DFT results

HSE06 on r²SCAN geometries gives a Zn atom (bonded to 4 O; 3.59 Å from the defect) at an O vacancy (charge 0; the missing O was bonded to 3 In and 1 Ga; nearest metals In at 1.9 Å, In at 2.0 Å, In at 2.5 Å, Ga at 2.5 Å and Ga at 2.9 Å) in amorphous InGaZnO4 (remark: such values missed their lab check; a learned potential made the glass) a quadrupole coupling C_Q of ⁶⁷Zn of 23.9 MHz.